First-principles data

InSbF<sub>6</sub> in C2/m, No. 12, +3% uniaxial strain along [100] by HSE06 hybrid DFT -> computed band gap 4.06 eV
SrAgAl in P-62m, No. 189, on the lattice of SrAgIn by DFT (PBEsol) -> mean density of states in a window of roughly ±0.2 eV centred on E<sub>F</sub> 0.615 states/eV per atom, Hill-averaged shear modulus G<sub>H</sub> 7.20 GPa, polycrystalline Young's modulus (Hill) 19.99 GPa, c<sub>11</sub> 29.40 GPa, c<sub>12</sub> 28.16 GPa, c<sub>13</sub> 26.61 GPa
BaAlTe<sub>2</sub>F in P4/mmm, No. 123 by PET-MAD-S 1.6 (machine-learned potential) -> formation energy per atom -1.79 eV per atom
HfPo in P6<sub>3</sub>/mmc, No. 194 by DFT (PBEsol) (remark: without LO-TO splitting) -> highest phonon wavenumber at q = 0 (without LO–TO splitting) 141 cm⁻¹
germanium(IV) fluoride (GeF<sub>4</sub>) in C2/c, No. 15, +3% biaxial strain in the (010) plane, other dimensions held by HSE06+D3 -> computed band gap 8.36 eV
HgZnSTe in R3m by SevenNet-0 (machine-learned potential) (remark: without LO-TO splitting) -> highest phonon wavenumber at q = 0 (without LO–TO splitting) 241 cm⁻¹
In<sub>2</sub>MoO<sub>6</sub> in I-42m, No. 121 by DFT (PBEsol) -> volume per atom 12.9 A^3/atom
NiTa<sub>2</sub>Ge<sub>2</sub> in C2/m, No. 12 by r2SCAN meta-GGA -> unit-cell parameter a 9.710 Å, cell length b 3.745 Å, lattice parameter c 9.299 Å, density 12.57 g/cm³, mean nearest-neighbour distance 2.416 Å, cell angle beta (conventional cell) 117.9 deg
Cr3CP in Cmcm by MS-PBEl (remark: doubtful: it includes the strain energy of another functional's geometry) -> formation energy per atom -0.09 eV per atom
C6H22Br4N2Sn in P-1, at 1 GPa by DFT-LDA -> conduction-band effective mass 0.95 m_0
ZrTiZnGa in I-4m2, No. 119 by DFT-LDA -> volume per atom 15.9 A^3/atom
CuNCO in Cm, No. 8, +2.4% uniaxial strain along [010] by r²SCAN+rVV10 -> conduction-band effective mass 1.33 m_0